transition-state theory on rev-vdW-DF2//r²SCAN+rVV10 gives the reaction N-H* + Hf(NMe2)4 → N-Hf(NMe2)3* + HNMe2 (Hf(NMe2)4 = tetrakis(dimethylamido)hafnium) at a full inhibitor layer of acetylacetone (enol) (bound by Hacac + NH2* → C5H7O2* + NH3; 3.4 per nm²), less one molecule per cell, on amorphous Si3N4 with 4.3 NH2 and 4.3 NH per nm² (1.16 nm² cell, gas at 10 Pa) (remark: not checked against measurements; its edge-sharing tetrahedra may be unusually reactive; one patch of a glass that a learned potential made; the slab has a lower form; with estimated vibrations) a log10 of net reaction events per site per second at 150 °C, disregarding competing reactions of -24.0, a log10 of net reaction events per site per second at 250 °C, disregarding competing reactions of -20.7 and a log10 of net reaction events per site per second at 350 °C, disregarding competing reactions of -18.4.